Computed values

tetragonal AlGaAs2 (100) [zincblende (110)] grown on cubic hafnium oxide (110) was studied in r2SCAN+rVV10 with HSE06 band edges, where its valence offset (film less substrate) equals 3.65 eV and its conduction offset (film less substrate) equals -0.03 eV.